Simulation summary

Q: What does HSE06 hybrid DFT give for spinel In₂S₄Zn(211) surface (terminated by a half-occupied layer of InS₂, with ZnInS₂ beneath, from the bulk band edges)?
A: The valence band maximum below the vacuum level is 7.77 eV.

Task: estimate the r2SCAN meta-GGA result for Co₂S₆Ta₉ in P6̄2m, #189.
Answer: shortest Ta–S distance 2.41 Å and shortest Co–Ta distance 2.48 Å

Q: What does r2SCAN meta-GGA give for Cu₄Ge₄Yb₃(121) surface in Immm, #71 (Cu-terminated, with Ge beneath)?
A: The work function φ is 3.87 eV.

Q: What does r2SCAN+rVV10 with HSE06 band edges give for Cd vacancy in MgCdGe2As4 in I-4 (in the growth that favours it most) (remark: further charges may be stable)?
A: The formation energy E_f of the defect with charge +2 for a Fermi level at the top of the valence band is 2.19 eV, the formation energy E_f of the defect with charge +1 for a Fermi level at the top of the valence band is 2.41 eV, the formation energy E_f of the defect with charge 0 for a Fermi level at the top of the valence band is 2.41 eV, the formation energy E_f of the defect with charge -1 for a Fermi level at the top of the valence band is 2.44 eV and the formation energy E_f of the defect with charge -2 for a Fermi level at the top of the valence band is 2.69 eV.

Task: estimate the r2SCAN meta-GGA result for the (001) surface of AlF3 in Cmcm (ending in half a plane of F over F and Al).
Answer: energy of occupied surface states above the valence band maximum 2.45 eV, depth of empty surface states below the conduction band minimum 0.26 eV and mean of the two principal surface stresses (tension positive) 0.7 N/m

Task: estimate the r2SCAN with HSE06 band edges result for a substitutional Al impurity at the Zr site (AlZr) in O₁₆Sr₂Zr₇ in R3̄, #148 (Wyckoff site 18f, x = 0.0, y = 0.37, z = 0.89).
Answer: number of singly occupied orbitals in the +2 charge state 1, number of singly occupied orbitals in the +1 charge state 0.00 and number of singly occupied orbitals in the -1 charge state 0.00

Q: What does r2SCAN+rVV10 give for Cd₂SeTe(100) surface in P4̄m2, #115 (CdSe-terminated, with CdTe beneath, from the bulk band edges)?
A: The CBM depth below vacuum is 4.70 eV.

Task: estimate the r2SCAN meta-GGA result for cubic quadruple perovskite Mn₇O₁₂Sr.
Answer: formation energy from the elements -2.23 eV per atom

Q: What does r2SCAN meta-GGA give for a single In ↔ Pt site swap in In₃Pt₂ in P3̄m1, #164 (charge: 0)?
A: The formation energy of a close antisite pair is 2.43 eV.

Q: What does r2SCAN meta-GGA give for Ca₃GaIn₂Mg₃(112̄1) surface in P6̄2m, #189 (terminated by 2 In, with 2 Ca beneath and, on the other side, Mg-terminated, with Ga beneath)?
A: The average surface energy of the two slab faces is 0.78 J/m² and the mean tensile surface stress averaged over in-plane directions is 0.2 N/m.

Task: estimate the r2SCAN meta-GGA result for a neutral Ba vacancy in BaAgP3O9 in P212121 (Ba-rich).
Answer: energy of formation 9.63 eV

Q: What does r2SCAN meta-GGA give for Al₃Ba₄Ge₅(101̄0) surface in P6̄m2, #187 (terminated by Al (out of AlGe₃), with Ge (out of Al₂Ge₂), a half-occupied layer of Ba and AlGe₃ beneath)?
A: The work function φ is 3.80 eV.